RPBE//r2SCAN+rVV10 gives the etch step *RuOCl + *Cl → RuOCl2(g) (the Ru is an adatom, and takes Cl from the terrace) on (10-10) surface of ruthenium carrying 1.1 Cl per nm² on the terrace (0.92 nm² surface cell) (remark: not checked against measurements; its electronic state is in doubt; r2SCAN+rVV10's magnetism here may be an artefact) a ΔE‡ of 0.43 eV and a reverse reaction barrier with the products still adsorbed of 0.01 eV.
r2SCAN+rVV10 predicts that antipolar orthorhombic Pbca Hf0.75Zr0.25O2 with a gadolinium cation fraction of 12.5% and a compensating oxygen-vacancy concentration of 3.12% of O sites (fully relaxed Hf21Zr7Gd4O62 supercell, one special quasi-random structure) has an average volume per cation of 34.11 Å^3.